Crystal; Symmetry; Theory; Result
Rb2NaAcBr6; P21/c; r2SCAN+rVV10; "NN Na–Br separation 2.90 Å; NN Ac–Br separation 3.01 Å; NN Rb–Br separation 3.41 Å"
AuZn2Sn4; R-3m; r2SCAN; "NN Au–Zn separation 2.63 Å; NN Zn–Sn separation 2.85 Å; NN Au–Sn separation 2.87 Å"
BaZrSeS2; P4/mmm; r2SCAN+rVV10; "NN Zr–S separation 2.50 Å; NN Zr–Se separation 2.64 Å; NN Ba–Se separation 3.54 Å"
RaCm2Si2S8; Cc; r2SCAN+rVV10; "NN Si–S separation 2.10 Å; nearest-neighbour distance d(Cm–S) 2.75 Å; NN Ra–S separation 3.11 Å"
Rb3Tl2Br5; C2/m; r2SCAN+rVV10; "NN Tl–Br separation 3.33 Å; NN Rb–Br separation 3.35 Å"
RbCeCu2P2; P-3m1; r2SCAN; "NN Cu–P separation 2.35 Å; NN Ce–P separation 3.01 Å; NN Rb–Cu separation 3.52 Å"
Ni4Pd3Pt2; C2/m; r2SCAN; "NN Ni–Pd separation 2.58 Å; NN Ni–Pt separation 2.59 Å"
Cr5P3; I4/mcm; r2SCAN; NN Cr–P separation 2.36 Å
Ni4Rh3Ir2; C2/m; r2SCAN; "NN Ni–Rh separation 2.54 Å; NN Ni–Ir separation 2.58 Å"
Ca2Ag5Ga5; Pmmm; r2SCAN; "smallest gallium–gallium separation d_min 2.67 Å; NN Ag–Ga separation 2.69 Å; NN Ca–Ag separation 3.08 Å"
La2Rh2Bi; P4/mbm; r2SCAN; "smallest rhodium–rhodium separation d_min 2.89 Å; NN La–Rh separation 2.91 Å; NN Rh–Bi separation 3.05 Å"
CsCrTe2O8; P-3; r2SCAN; "NN Te–O separation 1.80 Å; NN Cr–O separation 1.97 Å; NN Cs–O separation 3.21 Å"
KInGe2Cl8; P-1; r2SCAN+rVV10; "NN Ge–Cl separation 2.27 Å; NN In–Cl separation 2.42 Å; NN K–Cl separation 3.08 Å"
SrMoCoP2; I-4m2; r2SCAN; "NN Co–P separation 2.34 Å; NN Mo–P separation 2.34 Å; NN Sr–P separation 3.27 Å"
Pa5S6; C2/m; r2SCAN; NN Pa–S separation 2.72 Å
MnPt5Sn; P4/mmm; r2SCAN; "NN Pt–Sn separation 2.72 Å; NN Mn–Pt separation 2.77 Å"
ScGaAl2S6; C2/c; r2SCAN; "NN Al–S separation 2.24 Å; NN Ga–S separation 2.37 Å; NN Sc–S separation 2.55 Å"
Fe5RhAl6; Cmmm; r2SCAN; "NN Fe–Al separation 2.53 Å; NN Rh–Al separation 2.55 Å"
CaCdSiO4; Pnma; r2SCAN; "NN Si–O separation 1.63 Å; NN Cd–O separation 2.28 Å; NN Ca–O separation 2.30 Å"
Rb3Bi(AsO4)2; P-3m1; r2SCAN; "NN As–O separation 1.65 Å; NN Bi–O separation 2.33 Å; NN Rb–O separation 2.68 Å"
Li4P3; Pnma; r2SCAN; "smallest phosphorus–phosphorus separation d_min 2.14 Å; NN Li–P separation 2.44 Å"
Sr3LaMn4O10; Pm; r2SCAN+U; "NN Mn–O separation 1.88 Å; NN La–O separation 2.48 Å; NN Sr–O separation 2.56 Å"
Ca6CuIn3; P21/m; r2SCAN; "NN Ca–Cu separation 2.97 Å; NN Ca–In separation 3.16 Å; smallest indium–indium separation d_min 3.22 Å"
Nb2Cr3Al; R-3m; r2SCAN; "smallest chromium–chromium separation d_min 2.41 Å; NN Cr–Al separation 2.53 Å; NN Nb–Al separation 2.84 Å"
CsTlPuO4; Imma; r2SCAN+U; "NN Pu–O separation 1.87 Å; NN Tl–O separation 2.78 Å; NN Cs–O separation 2.91 Å"
BaAg2Sn3; P6/mmm; r2SCAN; "NN Ag–Sn separation 2.95 Å; NN Ba–Ag separation 3.68 Å"
Lu5Ge3O; P63/mcm; r2SCAN; "NN Lu–O separation 2.43 Å; NN Lu–Ge separation 2.83 Å"
MoMnGaC; P63mc; r2SCAN; "NN Mn–C separation 2.00 Å; NN Mo–C separation 2.11 Å; NN Mn–Ga separation 2.65 Å"
Rb2KZnF6; I4/m; r2SCAN; "NN Zn–F separation 1.92 Å; NN K–F separation 2.49 Å; NN Rb–F separation 2.95 Å"
La2Ni3GaGe4; P-4m2; r2SCAN; "NN Ni–Ge separation 2.40 Å; NN Ga–Ge separation 2.54 Å; NN La–Ge separation 3.19 Å"
La6Ru2Zn; C2/m; r2SCAN; "NN La–Ru separation 2.76 Å; NN La–Zn separation 3.14 Å"
Hf2SeS2; Immm; r2SCAN; "NN Hf–S separation 2.52 Å; NN Hf–Se separation 2.67 Å"